Benchmark for NaBC4N4 (Fd-3m)

Density
- lab: 1.15 g/cm³ (cubic, single crystal, calculated from X-ray cell)
- calculated, DFT (r2SCAN): 1.12 g/cm³
- calculated, hybrid DFT (HSE06): 1.11 g/cm³